Calculated properties

Within MACE-MPA-0 (machine-learned potential), YLuO3 (P3m1) (+2.4% uniaxial strain along [0001], other dimensions held) is found to have a strain energy per atom of 4.429 meV/atom and an axial stress under uniaxial loading (tensile positive) of 4.376 GPa. hexagonal Al1 Ga1 In2 O6 (P-6m2) (biaxial ε∥ = +1.2%, (0001) plane) was studied in DFT (PBEsol), where its strain energy per atom equals 3.031 meV/atom and its mean in-plane stress σ∥ (positive = tensile) equals 3.591 GPa. Within r2SCAN meta-GGA, tetragonal Ge1 Si1 Sn2 (P-4m2) (-0.5% axial strain in the [110] direction) is found to have a strain energy per atom of 0.177 meV/atom and an axial stress under uniaxial loading (tensile positive) of -0.364 GPa. Within DFT (PBEsol), orthorhombic Bi1 O4 Se2 Y3 (Amm2) (biaxial ε∥ = +1%, (010) plane) is found to have a strain energy per atom of 1.704 meV/atom and a mean in-plane stress σ∥ (positive = tensile) of 1.704 GPa. Within PBE+D3(BJ), rhombohedral Br1 P1 Zn2 (R3m) ((0001)-plane biaxial strain: +2%, cell clamped out of plane) is found to have a strain energy per atom of 7.427 meV/atom and a mean in-plane stress σ∥ (positive = tensile) of 2.576 GPa. Within SevenNet-0 (machine-learned potential), an atomically thin sheet of Br1 Mo1 Te4 (uniaxial strain of +2% in the sheet plane, transverse to the shortest primitive vector, no Poisson relaxation) is found to have a strain energy per atom of 5.654 meV/atom and a σ2D (uniaxial, tensile positive) of 0.100 N/m. Within r2SCAN meta-GGA, rhombohedral As4 Ga1 In3 (R3m) (biaxial ε∥ = +1.6%, (0001) plane) is found to have a strain energy per atom of 5.241 meV/atom and a mean in-plane stress σ∥ (positive = tensile) of 1.896 GPa. trigonal Ga3 In1 N4 (P3m1) (-1% axial strain in the [0001] direction) was studied in PET-OMat-S (machine-learned potential), where its strain energy per atom equals 1.115 meV/atom and its axial stress under uniaxial loading (tensile positive) equals -2.813 GPa.